Computed values

We ran r2SCAN on triclinic CuGeF6 (space group P-1) and found that its magnetization M is 0.12 Bohr magnetons per atom.
When CrCo3Sb4 (space group P-3m1) (spins up-up-down) is calculated with HSE06, the magnetization M is 0.11 Bohr magnetons per atom.
When rhombohedral Zr3CrSe6 (space group R-3) is calculated with HSE06, the magnetization M is 0.43 Bohr magnetons per atom.
We ran HSE06 on tetragonal KNaMnH6 (space group P42/mmc) and found that its magnetization M is 0.33 Bohr magnetons per atom.
We ran PBEsol on Mn2NiGe (space group P4/mmm) and found that its magnetization M is 1.17 Bohr magnetons per atom.
When tetragonal manganese aluminum (space group P4/mmm) is calculated with PBEsol, the magnetization M is 1.13 Bohr magnetons per atom.
When MgCo6GaC2 (space group Fm-3m) (+1.5% uniaxial strain along [111]) is calculated with BEEF-vdW, the magnetization M is 0.11 Bohr magnetons per atom.
We ran PBEsol on USb2 (space group P4/nmm) (+0.5% uniaxial strain along [110]) and found that its magnetization M is 0.00 Bohr magnetons per atom.